First-principles data

According to DFT-r2SCAN, the Ga-As pair (Ga_i–As_N) in wurtzite GaN (#186) (charge state +1) (remark: such values missed their lab check) has an initial-state N 1s core-level binding-energy shift relative to the perfect crystal, averaged over 2 atoms 2.4 Å from the defect center of -0.02 eV, an initial-state N 1s core-level shift ΔEB with respect to the perfect crystal for the atom at 3.2 Å from the defect centre of 0.08 eV, an initial-state N 1s core-level shift ΔEB with respect to the perfect crystal for the atom at 3.5 Å from the defect centre of 0.57 eV, an initial-state N 1s core-level shift ΔEB with respect to the perfect crystal for the atom at 3.9 Å from the defect centre of 0.34 eV, an initial-state N 1s core-level shift ΔEB with respect to the perfect crystal for the atom at 4.1 Å from the defect centre of 0.52 eV and an initial-state N 1s core-level shift ΔEB with respect to the perfect crystal for the atom at 4.5 Å from the defect centre of 0.39 eV. At the DFT-r2SCAN level, Si on N's site in wurtzite AlN (P63mc) (charge -1) (remark: such values missed their lab check) shows an initial-state N 1s core-level binding energy shift relative to the pristine crystal, averaged over 3 atoms at 3.2 Å from the defect center (lower value of 2 inequivalent site types at that distance) of -0.65 eV and an initial-state N 1s core-level binding energy shift relative to the pristine crystal, averaged over 7 atoms at 3.2 Å from the defect center (higher value of 2 inequivalent site types at that distance) of -0.59 eV.